Calculated properties

CaSnZnO<sub>3</sub> in P4mm, tetragonal
functional: rev-vdW-DF2
volume per atom: 16 Å3/atom

LaYO<sub>3</sub> in P3m1, trigonal
functional: WC
remark: doubtful
directionally averaged hole effective mass (harmonic mean): 1.131 mₑ